Simulation summary

According to HSE06+D3(BJ), TeSe2 (C2/m) (remark: doubtful: it relaxed to a cell whose proportions differ from the given one's by over 8%) has a calculated direct band gap of 0.895 eV.
According to SOGGA, PbTa2O6 (lead tantalum oxide) (P4/mmm) has an elastic stiffness coefficient c33 of 410.4 GPa, an elastic stiffness coefficient c44 of 57.26 GPa, a Poisson's ratio from the Hill-averaged bulk and shear moduli of 0.312, a polycrystalline longitudinal elastic wave velocity vl of 6.195 km/s, an isotropic aggregate VS of 3.236 km/s and a ΘD (elastic) of 449.6 K.
According to RPA@r²SCAN, BaCaTe2 (barium calcium telluride) (P4/mmm) has a formation energy from the elements of -1.91 eV atom⁻¹.
At the hybrid DFT (HSE06) level, intermetallic TiNb5In2 (I4/mmm) shows a mean atomic volume of 18.5 Å3/atom.
According to hybrid DFT (HSE06), Cd2TiSe2S2 (Fmm2) has a formation energy from the elements of -0.92 eV atom⁻¹.
According to DFT (r2SCAN), Zn2SnS2Se (P3m1) has a hole eff. mass (directional harmonic avg.) of 1.011 m0.
At the DFT (LDA) level, La3CAs (Pm-3m) (remark: without LO-TO splitting) shows a maximum zone-center phonon frequency (no LO-TO splitting) of 306 1/cm.
At the MN15-L level, Ba2AlSbO6 (Fm-3m) shows a calculated energy gap of 2.95 eV.
According to PET-OMat-S (machine-learned potential), Cr3Co4Ge2 (chromium cobalt germanide) (P-3m1) has a compression modulus of 173 GPa.
According to DFT (PBEsol), InAl3As2SbP (Pm) has a formation energy from the elements of -0.28 eV atom⁻¹.
According to revTPSS, RbCrS2 (rubidium chromium sulfide) (R3m) (+2% biaxial strain in the (10-10) plane, other dimensions held) has a net spin moment of 0.75 μB per atom.
According to DFT (PBEsol), Li2InAlS4 (I-4) has a hole eff. mass (directional harmonic avg.) of 0.842 m0, a VRH shear modulus G of 18.61 GPa, a modulus of elasticity (Hill average) of 48.84 GPa, an elastic stiffness coefficient c11 of 57.83 GPa, an elastic stiffness coefficient c12 of 30.94 GPa and an elastic stiffness coefficient c13 of 38.52 GPa.
At the MACE-MPA-0 (machine-learned potential) level, Ga2SbS4 (I4/m) (+0.8% biaxial strain in the (001) plane) (remark: without LO-TO splitting) shows a maximum zone-center phonon frequency (no LO-TO splitting) of 369 1/cm.
At the DFT (PBEsol) level, AlPtS2 (aluminum platinum sulfide) (R-3m) shows a lowest q = 0 optical phonon frequency ν_opt (minus sign if imaginary) of 112.9 1/cm.
According to PBEsol+D3(BJ), ZnPSe2S (P-1) has a CBM effective mass of 0.20 m0.
According to r²SCAN+D3(BJ)-ATM+SOC, intermetallic TiPdPtIn (F-43m) has a mean atomic volume of 16.3 Å3/atom.